Calculated properties

transition-state theory on rev-vdW-DF2//r²SCAN+rVV10 predicts that the reaction O-H* + Ru(EtCp)2 → O-Ru(EtCp)* + EtCpH (Ru(EtCp)2 = bis(ethylcyclopentadienyl)ruthenium) at a full inhibitor layer of butyltrihydroxysilane (bound by Si(nBu)(OH)3 + H* → SiC4H11O2* + H2O; 2.8 per nm²), less one molecule per cell, on amorphous SiO2 surface with an OH density of 4.1 nm⁻² (1.45 nm² periodic slab, gas held at 10 Pa) (remark: not checked against measurements; an unconfirmed saddle; one patch of a glass that a learned potential made; the slab has a lower form; with estimated vibrations) has an activation energy of the reaction from the adsorbed state, from the local Arrhenius slope at 250 °C of 2.12 eV, a log10 of the first-order rate constant for reaction of the adsorbed species, in s⁻¹, at 250 °C of -9.3, a log10 of the back-reaction rate constant in s⁻¹ at 250 °C of 5.2 and a log10 of the reactive sticking coefficient at 250 °C of -19.3.